According to a collision-limit estimate on ωB97M(2)//PBE0-D3(BJ), the gas-phase reaction VBr → V + Br (remark: not checked against measurements; a ground state's spin is unsure) has a log10(k∞,max/s⁻¹) at 200 °C of -24.8, a log10(k∞,max/s⁻¹) at 300 °C of -17.9 and a log10(k∞,max/s⁻¹) at 400 °C of -13.1. According to a collision-limit estimate on CCSD(T)//PBE0-D3(BJ), the gas-phase reaction TiBr2 → TiBr + Br (remark: not checked against measurements) has a log10(k∞,max/s⁻¹) at 200 °C of -32.1, a log10(k∞,max/s⁻¹) at 300 °C of -23.6 and a log10(k∞,max/s⁻¹) at 400 °C of -17.7.